compound & case & theory & remark & energy of the transition state less that on the clean surface, both relative to the gas [eV] \\
\hline
AlH3(N(CH3)3)* → AlH3* + N(CH3)3* on Mo(110) precovered with 5.3 Br per nm² & supercell area of 1.12 nm² & r2SCAN+rVV10//rev-vdW-DF2 & the same calculation in rev-vdW-DF2 missed its lab check on clean surfaces' barriers; the layer rearranges into a higher form than its reference, and a lower one may exist; the clean surface was searched harder than the layer; only an estimate, as no saddle converged & 1.15 \\
reaction Ru(CH2CHCH2)2(cod)* + O* → Ru(cyclo[CCH2CH2CHCHCH2CH2CH])(CH2CHCH2)2* + OH* on Ru(0001) precovered with 7.5 O per nm² & 1.59 nm² cell, cod: 1,5-cyclooctadiene & rev-vdW-DF2 & this method missed its lab check on clean surfaces' barriers; the barrier may be too high, as the path starts above the reactants' lowest state; the clean surface's cell may differ in width & 1.22 \\
reaction Rh(EtCp)(cod)* → Rh(EtCp)* + cod* on Rh(111) precovered with 5.7 CO per nm² & 1.57 nm² cell, cod: 1,5-cyclooctadiene & optB88-vdW//rev-vdW-DF2 & the same calculation in rev-vdW-DF2 missed its lab check on clean surfaces' barriers; the barrier may be too high, as the path starts above the reactants' lowest state; DFT didn't follow the whole path; the clean surface's value is doubtful & -0.75 \\
the reaction (CH3)3CNH2* → CH3C(CH2)(CH3)NH2* + H* on Ir(111) precovered with 7.8 NH per nm² & 1.03 nm² cell & r2SCAN+rVV10//rev-vdW-DF2 & the same calculation in rev-vdW-DF2 missed its lab check on clean surfaces' barriers; the layer has a lower arrangement that the search missed; the barrier may be too high, as the path starts above the reactants' lowest state; the layer rearranges into a higher form than its reference, and a lower one may exist; it binds differently on the clean surface & 2.01 \\